DFT results

When Zr3NbGa2N2 (P3m1, No. 156) is calculated with r²SCAN (remark: without LO-TO splitting), the highest-frequency Γ mode without LO–TO splitting is 524 cm^-1.
When SrCaAgAs (F-43m, No. 216) is calculated with r²SCAN (remark: without LO-TO splitting), the highest-frequency Γ mode without LO–TO splitting is 157 cm^-1.
When MgCr2SnO6 (R3) is calculated with GGA-PBEsol (remark: without LO-TO splitting), the highest-frequency Γ mode without LO–TO splitting is 611 cm^-1.
We ran PET-OMAD-S (machine-learned potential) on ScSi2 (Cmcm) (on the lattice of ScGe2) (remark: without LO-TO splitting) and found that its highest-frequency Γ mode without LO–TO splitting is 376 cm^-1.